compound & symmetry & system & functional & remark & result \\
\hline
W$_{5}$Ta$_{6}$Ti & Immm & point defect V$_{\mathrm{Ta}}^{×}$ (next to 1 Ti and 7 W), pure-element reservoirs, 24-atom supercell & MS1 & doubtful: it includes the strain energy of another functional's geometry & formation enthalpy 4.89 eV \\
Au$_{5}$Pd$_{4}$ & - & film, in (100) orientation,, thickness ≈ 8 Å, indexed as {110} in the underlying cubic cell, Cu substituted for the outermost Au & HSE06 & - & WF 4.72 eV \\
Zn$_{2}$CaCs$_{2}$S$_{4}$ & C2/m & - & PBE0 & - & calculated band gap E$_{g}$ 4.29 eV \\
SrCa2N2 & P-3m1 & - & HSE06 & - & a-axis lattice constant 3.965 angstrom; lattice parameter c 6.787 angstrom; mass density 3.519 g/cm^3; average nearest-neighbour interatomic distance 2.477 angstrom; shortest interatomic contact 2.378 angstrom \\
GaMg$_{5}$Pt$_{4}$ & C2/m & - & r2SCAN & - & average distance from Mg to its 6 nearest neighbors 2.763 angstrom; average distance from Ga to its 6 nearest neighbors 2.613 angstrom \\
Co$_{2}$RhRb$_{2}$S$_{4}$ & Fmmm & (110) surface, 9.8 Å thick & HISS & - & maximum site-projected spin moment 1.957 Bohr magnetons \\
GaCuAuSc & F-43m & point defect Ag$_{\mathrm{Cu}}$, site fraction 1/8 & vdW-DF2 & - & DOS within ~0.4 eV of E$_{F}$ 0.449 states/eV per atom \\
Ba2Pt3AuGa4 & P-4m2 & neutral Au interstitial, 30-atom cell, from the pure elements & r2SCAN & - & formation enthalpy 0.93 eV \\
Al$_{3}$Yb & - & film, in (311) orientation,, with a thickness of about 8 Å & HSE06 & - & WF 3.47 eV \\
Mo$_{3}$W$_{2}$S$_{5}$Se$_{5}$ & Cm & isolated sheet, 2-layer & r2SCAN+rVV10 & doubtful & electron affinity (EA) 4.32 eV \\
IrZr & Cmcm & (001) surface, 4.3 Å thick & r2SCAN+SOC & - & DOS within ~0.2 eV of E$_{F}$ 0.636 states/eV per atom \\
Rb2Na3Br5 & C2/m & - & LDA & - & hole conductivity effective mass (directional harmonic mean) 1.278 m0 \\
NiGe2 & Fm-3m & (111) surface, 13.1 Å film & r2SCAN & - & surface energy γ 0.81 J/m2 \\
SnLa$_{2}$I$_{2}$ & P-3m1 & isolated sheet, 3-layer & PET-OMat-S+D3(BJ) (machine-learned potential) & - & energy of cleavage 0.23 J/m2 \\
In$_{5}$N$_{3}$As$_{2}$ & R-3m & (11-20) surface, 6.9 Å thick & r2SCAN+D4 & - & WF 4.62 eV \\
Y4Au3Zn & Pmm2 & neutral Zn interstitial, 32-atom cell & PBEsol & - & DOS within ~0.4 eV of E$_{F}$ 0.787 states/eV per atom \\